Simulation summary

rev-vdW-DF2 predicts that CpHf(NMe2)3 adsorbed on clean Ni(111) (adsorbed without dissociation, 1.20/nm²) (remark: partly dissociated, with a bond stretched by over 18%) has a shortest interfacial Hf-Ni bond, adsorbate Hf to substrate Ni of 2.64 angstrom.